Calculated properties

1. Ge2SeS3 (space group Cm): r2SCAN+rVV10 nearest neighbours (Ge–S) 2.23 Å, nearest neighbours (Ge–Se) 2.36 Å
2. CdCl2-type NiCl2 (space group R-3m), at 300 K: r2SCAN+U+rVV10 frequency below which heat is carried (50%) 91 cm-1, frequency below which heat is carried (90%) 167 cm-1